{"compound": "gaseous TeMePh", "system": "name: methyl(phenyl)tellurium", "method": "G0W0@ωB97X-D3(BJ)//ωB97X-D3(BJ)", "remark": "not checked against measurements", "EB of occupied level 2 (numbered from the HOMO, degenerate levels grouped) [eV]": 9.3, "EB of occupied level 3 (numbered from the HOMO, degenerate levels grouped) [eV]": 9.7, "EB of occupied level 4 (numbered from the HOMO, degenerate levels grouped) [eV]": 10.4, "EB of occupied level 5 (numbered from the HOMO, degenerate levels grouped) [eV]": 11.3, "EB of occupied level 6 (numbered from the HOMO, degenerate levels grouped) [eV]": 12.3, "EB of occupied level 7 (numbered from the HOMO, degenerate levels grouped) [eV]": 12.7}
{"compound": "hexagonal lanthanum oxide", "space_group": "P-3m1", "system": "C replacing La, net spin 1 μB at charge -4 and 0 μB at charge -5", "method": "HISS", "remark": "the same atoms are lower as another defect; an unsure charge correction; the host also self-traps holes; such values missed their lab check", "vertical emission energy for radiative hole capture at charge state -5 [eV]": 3.95}
{"compound": "amorphous Ga-Zn-O with Ga:Zn = 1:1", "system": "O atom (bonded to 1 Ga and 2 Zn at 1.79 to 2.06 Å), defect-free, quenched sample 5", "method": "r2SCAN meta-GGA", "remark": "such values missed their lab check; a learned potential made the glass", "C_Q(¹⁷O) [MHz]": -4.66, "EFG asymmetry parameter η": 0.72}
{"compound": "diamond (carbon)", "system": "Se at a substitutional site, net spin 1 μB at charge -1 and 0 μB at charge -2, in a metastable form at charge -1", "method": "HSE06 hybrid DFT", "remark": "such energies were too low in their lab check", "E_abs for electron photoemission to the conduction band from q = -2 (vertical) [eV]": 0.96, "vertical emission energy for radiative hole capture at charge state -2 [eV]": 4.34}
{"compound": "cubic yttrium oxide", "system": "complex formed by F replacing O and Zr replacing Y, charge +1, spin 1/2, on the Y site with 6 O at a mean 2.28 Å, about C1 symmetry, nucleus: O with 4 Y at 2.24 to 2.32 Å, 3.9 Å from the atom with the most spin", "method": "DD-PBE0 on HSE06 geometries", "¹⁷O Fermi contact term [MHz]": -8.54, "anisotropic ¹⁷O hyperfine coupling constant b (A∥ = a + 2b) [MHz]": -1.93, "¹⁷O NQCC [MHz]": -0.66, "Voronoi spin population of the atom [electrons]": 0.032}
{"compound": "amorphous In-Zn oxide (In:Zn = 2:1)", "system": "O atom (bonded to 3 In and 1 Zn; 3.78 Å from the defect) at interstitial H (charge +1; as a hydroxyl; nearest metals Zn at 2.3 Å, In at 2.6 Å, In at 2.7 Å, In at 2.8 Å and In at 3.0 Å)", "method": "r2SCAN meta-GGA", "remark": "such values missed their lab check; a learned potential made the glass", "C_Q(¹⁷O) [MHz]": 2.68, "EFG asymmetry parameter η": 0.31}
{"compound": "α-AlF3(11-20)", "system": "reaction Al* + F* + HBr(g) → AlBr* + HF(g) at a top Al atom (originally bonded to 5 F), 1.39 nm² cell", "method": "RPBE//r²SCAN+rVV10", "remark": "not checked against measurements", "ligand uptake energy (negative = exothermic) [eV]": 0.42}
{"compound": "amorphous SiO2 surface model (OH coverage = 4.1 nm⁻²)", "system": "band of the skeletal bend at N bonded to two C and Hf (mixed with the skeletal bend at Hf bonded to two N and two O; one mode per cell) at the reacting site before the step (O)2Hf(NEtMe)2* + H2O → (O)2Hf(NEtMe)(OH)* + HNEtMe (earlier: Hf(NEtMe)4 binds at O-H and loses NEtMe as HNEtMe, then the grafted group loses NEtMe as HNEtMe to another O-H), 1.5 nm² cell", "method": "DFT (PBEsol)", "remark": "not checked against measurements; one small patch, and a learned potential made the glass; rough, from few k-points", "infrared intensity per cell, sum of the two in-plane polarizations [km/mol]": 5.7}
{"compound": "bare rhodium (111) substrate", "system": "band of the symmetric C-H stretch of CH3 bonded to In (2 modes per cell) at the reacting site after the step InMe3 → InMe2* + Me*, 1.0 nm² cell", "method": "DFT (PBEsol)", "remark": "not checked against measurements; the product may have lower forms", "IR band intensity per simulation cell (electric field along the surface normal) [km/mol]": 7.3}
{"compound": "As vacancy with added F near the interface of Al2O3 on cation-terminated In0.5Ga0.5As(001)", "system": "4.9 Å into the In0.5Ga0.5As from interface 1, the upper cation-terminated (001) face of In0.5Ga0.5As against Al2O3", "method": "HSE06 hybrid DFT", "remark": "one site in one model", "total spin moment in charge state +2 [Bohr magnetons]": 0.00, "nearest-neighbor distance of the F atom, to In, charge state +2 [Å]": 2.181, "q_IAO(F), charge state +2 [e]": -0.56}
{"compound": "intermediate in the gas-phase formation of TaH2Cl3 and BH2Cl from TaHCl4 and BH3 via ligand exchange", "system": "singlet, with both the old and the new bonds", "method": "r²SCAN-D4//ωB97X-D3(BJ)", "remark": "not checked against measurements", "ΔH_298 with respect to the isolated reactants [kJ/mol]": -85.1}
{"compound": "freestanding anatase-phase (I41/amd) TiO2 nanosheet with (101) faces and 6 cation layers", "system": "2×1 cell, bare, doped with 1 Zr for Ti per 39 Å² cell, dopants in the middle layers", "method": "r²SCAN on r²SCAN+rVV10 geometries", "remark": "not checked against measurements", "solution energy (taking up monoclinic ZrO2 and giving off rutile TiO2) [eV per Zr]": 0.612, "unsigned change in vacuum-level step relative to the undoped film [eV]": 0.07}
{"compound": "Si0.5Ge0.5(100)-(2×1), with one Cl on each dimer atom", "system": "one impact of a neutral 25 eV Xe atom, incident along the normal, aimed at a point 0.1 Å from the highest Si atom, on a line that passes 0.64 Å from Cl 1.9 Å above the top and 0.10 Å from Si at the top, slab at 0 K", "method": "r²SCAN molecular dynamics", "remark": "one trajectory, not a mean", "total kinetic energy of the atoms remaining at the end of the 691 fs trajectory [eV]": 3.99, "end-of-run PE gain (after 691 fs) [eV]": 9.88, "energy lost to the surrounding solid (modeled as damping) by the end of the simulation at 691 fs [eV]": 9.23}
{"compound": "IGZO", "space_group": "P2/m", "system": "Rh replacing Ga, Ga and Zn ordered in rows, charge -1, spin 1/2, about Cs symmetry, nucleus: Zn with 4 O at 1.95 to 1.99 Å, 3.14 Å from the atom with the most spin, mean of 2 alike", "method": "r²SCAN on HSE06 geometries", "Voronoi spin population of the atom [electrons]": 0.014}
{"compound": "Pt(111) precovered with a quarter monolayer of fcc-hollow O in a (2×2) arrangement", "system": "reaction Pt(MeCp)Me3 → C9H15Pt* + H* (dissociative adsorption), 1.07 nm² cell", "method": "r²SCAN+rVV10", "remark": "its electronic state is in doubt", "d(H–C) at the TS (bond cleaved) [Å]": 1.60, "lower bound on ν_imag at the transition state [cm-1]": 898}
{"compound": "GeO2 on Ge(001)", "system": "interstitial H (charge 0; spin moment 1 μB; 3.7 Å into the amorphous GeO2 from the interface; nearest its centre are H at 0.0 Å, O at 1.0 Å and O at 1.8 Å) in a stack", "method": "PBEsol on HSE06 geometries", "remark": "atoms' shifts narrowly missed their lab check; one small model of the interface; the H stays a proton, with its electrons on the stack's own atoms", "defect-induced initial-state ΔEB(O 1s) for one atom at a distance of 1.0 Å from the defect center [eV]": 0.37, "defect-induced initial-state ΔEB(O 1s) for one atom at a distance of 1.8 Å from the defect center [eV]": 0.41, "defect-induced initial-state ΔEB(Ge 2p) for one atom at a distance of 2.3 Å from the defect center [eV]": 0.04, "defect-induced initial-state ΔEB(Ge 2p) for one atom at a distance of 2.7 Å from the defect center [eV]": 0.20, "defect-induced ΔEB(O 1s) (initial state, one atom 2.8 Å from the defect center, lower of 2 distinct values there) [eV]": 0.01, "defect-induced O 1s XPS binding energy shift in the initial-state approximation for the one atom of the higher-valued of 2 types located 2.8 Å from the center of the defect [eV]": 0.15}
{"compound": "tetragonal (P42/nmc) HfO2 with Be on 3.12% of the cation sites and compensating vacancies on 1.56% of the O sites", "system": "clamped to the polar phase's (111) plane at +2% biaxial strain, in its own lowest orientation, one quasi-random Hf31BeO63 cell", "method": "r²SCAN+rVV10", "remark": "this method missed its lab check; the tetragonal cell is distorted, and is tetragonal only on average", "energy relative to the polar o-phase (Pca2_1) film [meV per formula unit]": 9.0}
{"compound": "(Ca, Ge) co-doped layered hexagonal AlN with 4.17% Ca and 4.17% Ge on the cation sites, layers held flat", "system": "stress-free, one quasi-random Al44Ca2Ge2N48 cell", "method": "r²SCAN+rVV10", "remark": "not checked against measurements", "a lattice parameter [Å]": 3.318, "c-axis lattice parameter [Å]": 4.186}
{"compound": "reaction Ti(CH3)2(NH3)Cp2* → Ti(CH3)(NH3)Cp2* + CH3* on N/Ti-terminated TiN(100)", "method": "rev-vdW-DF2", "remark": "this method puts whole depositions too far uphill", "surface reaction energy ΔE, each adsorbate in its own cell [eV]": -0.29}
{"compound": "ligand redistribution VCl4(g) + AlI3(g) → VCl3I(g) + AlClI2(g)", "method": "CCSD(T)//ωB97X-D3(BJ)", "remark": "not checked against measurements", "enthalpy change of the reaction at 298 K [kJ/mol]": -13.5}
{"compound": "InP", "space_group": "F-43m", "system": "interstitial Be at the In core of the 90° Shockley partial, Burgers vector 1/6⟨112⟩, line along ⟨110⟩, glide plane (111), core structure: glide set, with the double-period reconstruction, one defect per 16.7 Å of line", "method": "r2SCAN meta-GGA", "shortest interatomic distance to Be at the core in charge state +2 [Å]": 2.16, "Löwdin charge on Be at the dislocation core in charge state +2 [e]": 1.38, "distance of the lowest-energy site from the dislocation core centre, charge state +2 [Å]": 3.6, "excess Voronoi volume, in the undecorated dislocation core, of the lowest-energy site for defect charge +2 [%]": 1.8}
{"compound": "germanium-I", "system": "complex formed by Si at a substitutional site and H at an interstitial site, at the measured lattice, charge 0, spin 1/2, about C3v symmetry, nucleus: Si with 1 H at 1.59 Å and 3 Ge at 2.37 to 2.38 Å, part of the defect, 3.32 Å from the atom with the most spin", "method": "HSE06 hybrid DFT", "remark": "this charge is never the stable one; probably depends on the cell's size; the isotropic part lacks core polarization", "²⁹Si HFC Axx (principal value of smallest magnitude) [MHz]": -127, "middle principal silicon-29 HFC value by magnitude [MHz]": -127, "largest-magnitude principal component of A(²⁹Si) [MHz]": -200}
{"compound": "hydrogen-passivated germanium (001) surface with 2×1 periodicity", "system": "reaction Ge2H6(g) + H* → GeH3* + GeH4(g) (exchange with a surface group; the molecule's Ge atom gives one of its own H atoms to the leaving group, and takes the surface's) at a surface Sn atom next to Ge, 2.56 nm² cell", "method": "ωB97M-V//r²SCAN+rVV10 with a CCSD(T) cluster correction", "remark": "not checked against measurements; a lower path may exist", "activation energy from the adsorbed state [eV]": 1.80, "apparent barrier referenced to separated reactants [eV]": 1.34, "overall kinetic barrier for reaction and desorption (largest cumulative climb between any state and a later one) [eV]": 1.80}
{"compound": "amorphous In-Ga oxide (In:Ga = 1:5)", "system": "O atom (of those within 4 Å) whose 1s level changes most at an O vacancy (charge +2)", "method": "r²SCAN with half a core hole", "remark": "such values missed their lab check; a learned potential made the glass; some sites aren't minima in HSE06; most sites include a lasting rearrangement of the glass", "spectral center of mass of the oxygen K-edge XAS within 528–548 eV, after 1 eV broadening and alignment to the measured ZnO peak, mean over the 4 oxygen sites 2-fold coordinated by gallium [eV]": 538.86, "spectral center of mass of the oxygen K-edge XAS within 528–548 eV, after 1 eV broadening and alignment to the measured ZnO peak, mean over the 20 oxygen sites 3-fold coordinated by gallium [eV]": 539.11, "centre of gravity of the oxygen K-edge absorption spectrum in the range 528–548 eV (broadened by 1 eV, calibrated to the experimental ZnO peak), mean for the 4 sites with 2 In and 2 Ga nearest neighbours [eV]": 538.75, "centre of gravity of the oxygen K-edge absorption spectrum in the range 528–548 eV (broadened by 1 eV, calibrated to the experimental ZnO peak), mean for the 6 sites with 1 In and 2 Ga nearest neighbours [eV]": 539.03, "avg. O K-edge XAS ΔE_onset (38 sites, ref. same atom without defect) [eV]": -0.12, "change in onset energy of an atom's O K-edge absorption on introducing the defect, lowest of 38 sites [eV]": -1.84}